DFT results

formula & space group & functional & enthalpy of formation [eV per atom] \\
\hline
Zr8TiTa3Pd32Al14 & Cmm2 & r2SCAN & -0.78 \\
B$_{56}$Mg$_{27}$Th & No. 175 & r2SCAN & -0.18 \\
Ca$_{15}$Cu$_{31}$O$_{64}$SrY & No. 1 & r2SCAN+U & -1.53 \\
As$_2$Ca$_4$Cs$_2$Si & No. 139 & r2SCAN & -0.88 \\